DFT results

formula; symmetry; case; functional; result
Ba3V4O9; C2; -; PBE+U; maximum site-projected spin moment 1.890 Bohr magnetons
AlSc2Ga3N6; P3m1; -1% uniaxial strain along [0001]; PBEsol; "unit cell dimension a 3.051 Å; lattice constant c 14.55 Å; volumetric mass density 5.806 g/cm³; nearest-neighbor distance averaged over all atoms 2.120 Å; shortest Ga–neighbor distance in the first coordination shell 2.113 Å; longest center-to-vertex distance in the Ga coordination polyhedron 2.149 Å"